DFT results

Q: What does r2SCAN meta-GGA give for CdGa2GeAs4 [I-42m]?
A: The theoretical least direct gap is 0.45 eV.

Q: What does r2SCAN meta-GGA give for Ga2In8Cd4CuAg5Li4S24 [P-4]?
A: The theoretical least direct gap is 0.39 eV.

Q: What does HSE06+D3 give for CsMo6O16F5 [C2]?
A: The theoretical least direct gap is 3.87 eV, the theoretical band gap with spin-orbit coupling is 3.83 eV, the density is 4.11 g/cm³ and the energy above competing phases is 81 meV/atom.

In the lab, SiSe2 (phase not stated) shows a band gap of 2.4 eV and a density of 3.665 g/cm³.
Q: What does HSE06+D3 give for silicon diselenide [P4_2/nmc]?
A: The theoretical least direct gap is 2.12 eV, the theoretical band gap with spin-orbit coupling is 1.80 eV, the density is 4.42 g/cm³ and the energy above competing phases is 43 meV/atom.

Task: estimate the HSE06 hybrid DFT result for Cr2O5Te [P-1].
Answer: theoretical least direct gap 3.10 eV and theoretical band gap with spin-orbit coupling 2.95 eV

Task: estimate the HSE06 hybrid DFT result for MgRa2H2S2 [I4/mmm].
Answer: theoretical least direct gap 3.83 eV, theoretical band gap with spin-orbit coupling 3.50 eV, density 5.54 g/cm³ and energy above competing phases 10 meV/atom

Q: What does r2SCANh give for CrSiTeO8 [C222_1]?
A: The theoretical least direct gap is 3.48 eV, the theoretical band gap with spin-orbit coupling is 3.39 eV, the density is 3.19 g/cm³ and the energy above competing phases is 109 meV/atom.

Task: estimate the HSE06 hybrid DFT result for Mg4Gd4CaLi2Si4O16F8 [I4_122].
Answer: theoretical least direct gap 5.92 eV, density 4.72 g/cm³ and energy above competing phases 26 meV/atom